r²SCAN ΔSCF on r²SCAN+rVV10 geometries gives an I atom (bonded to Si) of intact adsorbed SiH2I2 on bare (100)-oriented silicon surface with asymmetric dimers in a primitive (2×2) pattern (at a coverage of 0.85/nm²) (remark: its lab check passed, but had no case like this; at best metastable, as a reacted form is lower) an I 3d5/2 BE (vs. E_vac of the adsorbate-free surface, one-point calibration to experiment) of 625.62 eV.

LAK on r²SCAN geometries gives an O atom (bonded to 3 In and 1 Zn; 3.61 Å from the defect) at interstitial H (charge -1; as H on metal; nearest metals Zn at 1.7 Å, Zn at 1.7 Å, Zn at 1.8 Å, In at 2.9 Å and Zn at 3.3 Å) in amorphous In-Ga-Zn oxide (In:Ga:Zn = 5:1:6) (remark: such values missed their lab check; a learned potential made the glass; usually not the lowest form at this charge; includes a lasting rearrangement of the glass) a C_Q (e²qQ/h) of ¹⁷O of 1.86 MHz.